* NdNiSb [F-43m, cubic]: r²SCAN K_0 91 GPa
* Pr3Ru2O8 [P4/mmm, tetragonal]: r²SCAN K_0 139 GPa
* SrCoN [Cmcm, orthorhombic]: r²SCAN K_0 70 GPa
* wurtzite CoO: r2SCAN+U K_0 144 GPa; vs observed: CoO (Fm-3m): bulk modulus = 185 GPa (polycrystal, 298 K)
* Fe4Rh3Pd [P4/mmm, tetragonal]: r²SCAN K_0 203 GPa
* NiTh4N3 [Cmcm, orthorhombic]: r²SCAN K_0 149 GPa
* Ta3Nb3Ir22 [R3, rhombohedral]: r²SCAN K_0 347 GPa
* Zr5Ge3 [I4/mcm]: r²SCAN K_0 127 GPa